crystal & space group & system & functional & remark & result \\
\hline
the reaction CHCHCHCHCHCCHCH* → CHCHCCHCH* + CHCHCH* on Al/Cu-terminated η2-CuAl(001) (axes b < c < a) & - & - & harmonic transition-state theory on rev-vdW-DF2 & this method missed its lab check on barriers; the surface itself rearranges & log₁₀ of the forward rate constant k_f (s⁻¹) at 200 °C 1.7; log₁₀ of the forward rate constant k_f (s⁻¹) at 300 °C 3.7; log₁₀ of the forward rate constant k_f (s⁻¹) at 400 °C 5.0; log10 of the reverse rate coefficient in s⁻¹ per surface site at 300 °C, for unit coverages of the reacting species 1.0 \\
interstitial hydrogen in amorphous indium gallium zinc oxide (In:Ga:Zn = 1:1:2) & - & sample #1, 162 atoms & r2SCAN + transition-state theory & a learned potential made the glass; the activation energy is too high, to judge by measurements & defect diffusivity at 100 °C in charge state +1, as log10(D in cm²/s) -16.9 \\
Si(100)-(2×1), with one H on each dimer atom & - & band of the C-C stretch of CH3 bonded to C (mixed with the skeletal bend at C bonded to three C and Hf; 2 modes per cell) at the reacting site after the step Si-H* + Hf(MeCp)2Me(OMe) → Si-Hf(MeCp)2(OMe)* + CH4, 1.2 nm² cell & r2SCAN+rVV10 & the product may have lower forms & intensity-weighted band center in the harmonic approximation 644 cm^-1; harmonic freq. (deuterated, H → D) 584 cm^-1 \\
Al & Fm-3m & Cu-Cu pair (Cu on Al's site), 108-site supercell, 4.01 Å apart, on lattice sites 3.99 Å apart, sharing 4 host neighbours & PBEsol on rescaled r2SCAN geometries & the same calculation in r2SCAN missed its lab check on indium's pairs in Cu and Ag; may not be converged with the k-mesh & binding energy (positive for attraction) 0.012 eV \\
amorphous In-Ga-O with In:Ga = 3:1 & - & O atom (bonded to 4 In; 2.47 Å from the defect) at an O vacancy holding one H (charge -1; as H on metal; the missing O was bonded to 3 In and 1 Ga; nearest metals In at 1.9 Å, In at 2.0 Å, Ga at 2.1 Å, In at 2.7 Å and Ga at 3.7 Å) & HSE06 on r2SCAN geometries & such values missed their lab check; a learned potential made the glass; it may ionize in a larger cell; metals trap two of the electrons, and in HSE06 such forms are almost never as stable as charge +1 & C_Q(¹⁷O) -1.74 MHz \\
amorphous In-Ga-Zn oxide (In:Ga:Zn = 2:2:1) & - & O atom (bonded to 3 In and 1 Ga; 3.31 Å from the defect) at interstitial H (charge -1; as a hydroxyl; nearest metals In at 2.6 Å, Ga at 2.7 Å, In at 2.8 Å, Ga at 2.8 Å and In at 2.8 Å) & r2SCAN & not checked against measurements; a learned potential made the glass; metals trap two of the electrons, and in HSE06 such forms are almost never as stable as charge +1; includes a lasting rearrangement of the glass; without the cell's charged background, about 0.2 eV higher per unit of positive charge; with the core hole its sign may differ & initial-state oxygen 1s core-electron binding energy minus its mean value in the film without defects 0.40 eV; initial-state oxygen 1s core-electron binding energy minus that of the same atom without the defect 0.12 eV \\
reaction Zr(cyclo[C(CH3)CHCCHCH])* → Zr* + cyclo[C(CH3)CHCCHCH]* on Al-terminated D023-ZrAl3(110) & - & - & optB88-vdW//rev-vdW-DF2 & this method puts whole depositions too far uphill & ΔE_rxn (species adsorbed separately) 1.62 eV \\
single Mo adatom on one pseudomorphic layer of Ru grown on W(110) & - & - & transition-state theory on RPBE with PBEsol's prefactor & not checked against measurements; the clean slab's structure differs between functionals; the added element's arrangement is assumed & surface-diffusion hop rate per path, lowest-barrier direction, 25 °C 9.3 s⁻¹; surface-diffusion hop rate per path, lowest-barrier direction, 100 °C 2000 s⁻¹; surface-diffusion hop rate per path, lowest-barrier direction, 250 °C 920000 s⁻¹; surface-diffusion hop rate per path, lowest-barrier direction, 400 °C 2.8e+07 s⁻¹ \\
α-cristobalite SiO2(101) with 4.9 single silanols per nm² & - & band of the bend of OH bonded to Si (mixed with the Si-O stretch of OH bonded to Si; motion of the slab's own bonds; 5 modes per cell) at the reacting site after the step Hf-O-H* + ZrCl4 → Hf-O-ZrCl3* + HCl (earlier: HfCl4 binds at O-H and loses Cl as HCl, then H2O replaces the grafted group's Cl with OH, releasing HCl (three times)), 1.6 nm² cell & rev-vdW-DF2 & not checked against measurements; the product may have lower forms & out-of-plane IR intensity per cell 320 km/mol \\
La on Ti's site in a stack of amorphous HfO2 between TiN(001) electrodes & - & 0.7 Å from the electrode's outer plane at interface 1, at a site bonded to 5 N + 1 O, 8.6×10¹³ per cm² & r2SCAN & one site in one model; not checked against measurements & defect formation energy with E_F fixed at the electrode's Fermi level and bulk dhcp La and hcp Ti as reservoirs 1.84 eV \\
bare θ-TaN(0001), ending in Ta & - & surface Ta atom (bonded to H and 3 N; level with the adsorbate-free surface's top heavy atom) beside reacted acetic acid (split into C2H3O (on Ta), O (on Ta) and H (on Ta)), surface coverage 1.12 nm⁻² & r2SCAN on r2SCAN+rVV10 geometries & the surface is metastable, as it has a lower form; other products may be lower & ground-state Bader charge of Ta 0.96 e; QTAIM charge of Ta in the presence of the core hole, including the hole's charge 0.27 e \\
aqueous scission of the Si-Si bond in Si(OH)-Si by HF₂⁻ together with NH₄⁺ at the corner of a 10-atom silicon cage terminated with H, a cluster model of Si (111) & - & associative route in 1 M pre-associated etchant with 3 extra explicit solvent waters & PBE0-D3(BJ)/SMD//B3LYP-D4 & this method missed its lab check; no saddle was found, so a constrained structure stands in for it & Gibbs free energy of TS2 (Si–Si cleavage and H transfer) relative to the separated reactants at 25 °C 76.1 kJ mol⁻¹ \\
interstitial C near the interface of Al2O3 on 4H-SiC(0001) & - & 1.7 Å into the 4H-SiC from interface 2, the C face, (000-1), of 4H-SiC against Al2O3, bonded to 2 C at charge +2, bonded to 2 C + 1 Si at charge -2 & HSE06 & one site in one model; the defect moves or rebonds away from this site & net spin polarization N↑ − N↓ in charge state 0 0.00 Bohr magnetons; C–C bond length, the shortest bond of the C atom, in charge state 0 1.464 Å; IAO partial charge on C (charge state 0) -0.11 e \\
clean In₀.₅Ga₀.₅As(110) surface & - & surface In atom (bonded to 3 As, and to Cl of the adsorbate; 0.5 Å below the adsorbate-free surface's top heavy atom) beside intact adsorbed HfCl4, surface coverage 0.69 nm⁻² & HSE06 ΔSCF on r2SCAN+rVV10 geometries & its lab check passed, but had no case like this; the alloy is an ordered stand-in & In 3d5/2 chemical shift referenced to the substrate's own In 3d5/2 line 0.29 eV \\
wurtzite GaN & P63mc & Al on Ga's site next to Li on Ga's site, charge 0, spin 1, about C1 symmetry, nucleus: Ga with 4 N at 1.92 to 1.96 Å, 1.96 Å from the atom with the most spin & HSE06 & the isotropic part lacks core polarization & gallium-69 hyperfine parameter along the principal axis of weakest coupling -44.5 MHz; ⁶⁹Ga principal hyperfine coupling constant (second largest in magnitude) -47.5 MHz; gallium-69 hyperfine parameter along the principal axis of strongest coupling -48.5 MHz \\
ZrSi₂(021) slab with one Rh atom substituted at the Zr site 1.1 Å below its Si-terminated surface & - & unit-cell axes c < a < b & RPBE on rescaled rev-vdW-DF2 geometries & the same calculation in rev-vdW-DF2 missed its lab check on pure metals & E_f(Rh_Zr) with respect to solid Rh and Zr 0.91 eV; ΔE_seg (this site minus the equivalent site at 4.6 Å depth) -1.35 eV \\